First-principles data

HLE16 gives the BaVAsO$_{6}$(11$\bar{2}$0) surface (P312) (10.0 Å thick film) a calculated lowest direct bandgap of 2.067 eV. TASK predicts that a lutetium-on-barium substitution (Lu$_\text{Ba}$) in scheelite-type barium tungstate (I4$_{1}$/a) (substitution level 1/4) (remark: doubtful) has a cell spin magnetic moment of 1 Bohr magnetons. HSE06 predicts that the Sc$_{2}$VC$_{2}$(010) surface (C2/c) (4.8 Å thick film) has a calculated band gap E$_{g}$ of 0.00 eV. PBEsol predicts that the CaZnO$_{2}$(10$\bar{1}$0) surface (P3$_{1}$21) (15.7 Å thick film) has a valence band maximum below the vacuum level of 4.68 eV.